Computed values

DFT-HSE06 predicts that In2SSe2 [No. 109] has a calculated widest DOS gap near the Fermi level E_F of 2.337 eV and a calculated energy gap between occupied and unoccupied states of 2.337 eV.

DFT-r2SCAN gives a neutral selenium-site vacancy (site 2 of 4) in Mg2PbSnSe4 [No. 25] (supercell of 32 atoms) a calculated widest DOS gap near the Fermi level E_F of 0.595 eV and a calculated energy gap between occupied and unoccupied states of 0.595 eV.

GW (G0W0 from r²SCAN) gives InAl3P2Sb2 [No. 156] a calculated widest DOS gap near the Fermi level E_F of 1.140 eV and a calculated energy gap between occupied and unoccupied states of 1.140 eV.

DFT-HSE06 predicts that neutral antisite arsenic on the gallium sublattice (site 2 of 6) in Ga3AlAs4 [No. 156] (supercell of 48 atoms) has a calculated widest DOS gap near the Fermi level E_F of 0.474 eV and a calculated energy gap between occupied and unoccupied states of 0.474 eV. As measured, Ga0.75Al0.25As (alloy, F-43m) has a band gap of 1.81 eV (film, 300 K, direct, reflectivity).